Simulation summary

compound & system & theory & remark & result \\
\hline
amorphous InGaZnO4 of low density (5.53 g/cm³) & O atom (bonded to 3 Ga; 2.83 Å from the defect) at an O vacancy (charge 0; the missing O was bonded to 1 In, 1 Ga and 1 Zn; nearest metals Zn at 2.2 Å, In at 2.2 Å, Ga at 2.6 Å, Zn at 3.2 Å and Zn at 3.3 Å) & r2SCAN & such values missed their lab check; a learned potential made the glass; it may ionize in a larger cell; the sign means little, as η is near 1 & C_Q(¹⁷O) -3.56 MHz; EFG asymmetry parameter η 0.90 \\
gas-phase reaction P(NHMe)3 → P(NHMe)2 + NHMe & - & a collision-limit estimate on r²SCAN-D4//PBE0-D3(BJ) & not checked against measurements & upper bound on log10(k∞/s⁻¹) at 200 °C -12.4; upper bound on log10(k∞/s⁻¹) at 300 °C -6.8; upper bound on log10(k∞/s⁻¹) at 400 °C -2.9 \\
gas-phase DEA channel Si(OH)$_2$ + e⁻ → Si(OH)⁻ + OH & - & PBE0-D3(BJ)//ωB97X-D3(BJ) & not checked against measurements & thermodynamic energy threshold E$_{thr}$ at 0 K 4.67 eV \\
dissociation of gaseous AlH$_2$(NH$_2$)⁻ into AlH$_2$⁻ and NH$_2$ & - & ωB97M-V//ωB97X-D3(BJ) & not checked against measurements; the ion is at best metastable & dissociation energy (T = 0 K) 3.34 eV \\
low quartz (SiO$_2$) & P-F pair (P$_\text{Si}$–F$_\text{O}$), charge +1, spin 1/2, about C1 symmetry, nucleus: P with 3 O at 1.53 to 1.55 Å, part of the defect and with the most spin & r²SCAN on HSE06 geometries & this charge is never the stable one & N↑ − N↓ in the atom's Voronoi cell 0.566 electrons \\
aqueous cleavage of the Si-O bond of Si(CH2Cl)(OH)2-OSiH3 (a cluster model of a low-k film or a silane's monolayer) by HF2⁻ & 3 further explicit waters, etchant at 1 mol/L, associative path & ωB97M-V/SMD//B3LYP-D4 & this method missed its lab check; the change with temperature is unreliable & effective activation Gibbs energy at 80 °C (maximum rise above the lowest preceding minimum, reactants included) 63.4 kJ/mol; log₁₀(k$_{TST}$/s⁻¹) per bond (80 °C, [etchant] = 1 M) 3.5 \\
bare GaN(10-10) slab & etch step HF(g) → F (on 1 Ga) + H (on 1 N) (HF splitting its H-F bond, starting over Ga and N), 0.99 nm² cell & RPBE//r²SCAN+rVV10 & not checked against measurements & E(product) − E(separated reactants) -2.25 eV \\
solid Si8H8O12 (SMILES O1[SiH]2O[SiH]3O[SiH]4O[SiH]1O[SiH]1O[SiH](O2)O[SiH](O3)O[SiH](O4)O1) & molecular crystal, space group R-3, 1 formula unit per primitive cell & rev-vdW-DF2 & this method missed its lab check on differences between like compounds; probably too high, as the crystal has no thermal expansion or disorder & ΔS$_{sub}$(298 K, 1 bar) 200 J/(mol K) \\
dissociation of adsorbed HCO into adsorbed CO and H on the Al/Co-terminated CoAl(110) surface & - & rev-vdW-DF2 & not checked against measurements & energy change of the surface reaction, each species adsorbed on its own -1.13 eV \\
amorphous Al2O3 with 7.2 OH per nm² & reaction OH* + Si(nBu)(OH)3 → C4H11O3Si* + H2O (Si(nBu)(OH)3 = butyltrihydroxysilane), 1.11 nm² cell, gas at 10 Pa & transition-state theory on ωB97M-V//r²SCAN+rVV10 & r2SCAN+rVV10 missed its lab check on sticking probabilities; one patch of a glass that a learned potential made; the slab has a lower form; with estimated vibrations & lg(r$_{net}$ / s⁻¹) per site, competing pathways excluded, T = 150 °C 0.1; lg(r$_{net}$ / s⁻¹) per site, competing pathways excluded, T = 250 °C 3.2; lg(r$_{net}$ / s⁻¹) per site, competing pathways excluded, T = 350 °C 3.9; lg(r$_{net}$ / s⁻¹) per site, competing pathways excluded, T = 450 °C 3.5 \\
gaseous tris(acetylacetonato)indium (In(acac)3) & O atom (bonded to C and In; one of 6 alike), isolated molecule & RPBE ΔSCF on r²SCAN+rVV10 geometries & its lab check passed, but lacked some of these elements & O 1s XPS binding energy on the vacuum scale with single-line experimental calibration 536.65 eV; O 1s core-level shift with respect to O bound to 2 H atoms in gaseous H$_2$O -3.25 eV \\
Si0.5Ge0.5(100), with OH on each dimer's Si and H on its Ge, on alternate sides of the row, after replacing 0.8 OH per nm² by F & reaction OH(surface) + 1/2 F2(g) → F(surface) + 1/2 O2(g) + 1/2 H2(g), 1.23 nm² cell & HSE06//r²SCAN+rVV10 & r2SCAN+rVV10 missed its lab check on metals; one random arrangement of the alloy & average reaction energy from zero to this coverage -0.70 eV \\
free-standing (001) slab of polar orthorhombic (Pca21) HfO$_2$ with 6 cation layers & polar axis c, 1×2 cell, with 3 × (OH⁻ added on the positive face and H⁺ added on the negative face) per 52 Å² cell & one-shot HSE06 on r²SCAN+rVV10 orbitals and geometries & not checked against measurements; sensitive to the arrangement of H; the k-mesh can miss a band edge & ionization energy at the positive polar face 7.94 eV; ionization energy (IE) at the face with negative polarization charge 7.21 eV; EA of the positively polarized surface 2.37 eV; electron affinity χ of the negatively poled surface 1.64 eV; calculated E$_{gap}$ (counting any surface states) 5.57 eV \\
amorphous In$_2$O$_3$ & O atom (bonded to 3 In; 2.02 Å from the defect) at an O vacancy holding two H (charge +2; as one H on metal and a hydroxyl; the missing O was bonded to 4 In; nearest metals In at 2.0 Å, In at 2.1 Å, In at 2.7 Å, In at 2.8 Å and In at 3.8 Å) & LAK on r²SCAN geometries & such values missed their lab check; a learned potential made the glass & C_Q(¹⁷O) 4.47 MHz \\
c-BN & interstitial Ru (Ru$_\text{i}$) diffusion, path: the lowest for long-range travel, charge +1 & PBEsol & a rival form or path lies close; not checked against measurements & migration volume (positive if pressure raises the barrier) -1.4 Å3; dE_m/dε for in-plane biaxial strain, (001) plane (ε > 0 in tension, min. over orientations) 12 meV/%; rate of change of the diffusion barrier with equibiaxial tensile strain in the (001) plane, highest value over orientations 121 meV/%; minimum strain derivative of the migration barrier over orientations, uniaxial stress along [110] (tensile strain positive) -115 meV/%; largest (most positive) strain coefficient of the migration energy among orientations, under uniaxial tension along [110] 136 meV/% \\
reaction MoH2Cp2* + H* → MoH2(Cp)* + CpH* on Mo/N-terminated β-Mo2N(001) & - & rev-vdW-DF2 & this method missed its lab check; the saddle is only one stage's, and another may be higher; DFT didn't follow the whole path & activation barrier with respect to the separately adsorbed reactants 1.49 eV \\